4H polytype of SiC (P6₃mc) with tellurium substituted for 6.25% of its silicon atoms (3.0×10²¹ dopants per cm³), periodic array of neutral dopants, site beside 4 C (quasi-cubic), at the undoped r2SCAN lattice, site symmetry m, no spin-orbit coupling | HSE06 on r²SCAN geometries (remark: not checked against measurements; its carriers are neither clearly free nor bound; the conduction band edge is ill-defined) | shift on doping of the fourth-lowest level into which the conduction band edge splits (majority spin) 0.040 eV | spectral weight of the fourth-lowest level into which the conduction band edge splits (majority spin) 20 %